formula & case & functional & remark & Q$_{Bader}$(Sn) at the initial minimum of the migration path [e] & net spin moment at the start of migration [μ_B] & d$_{min}$(Sn–X), X = any atom, migration initial state [Å] & E$_{strain}$ of the glass (initial state of migration) [eV] \\
\hline
Sn interstitial in a-TiO$_2$ & q = +4, mean over supercells & r2SCAN & a learned potential made the glass & 2.60 & 0.0 & 2.00 & 6.13 \\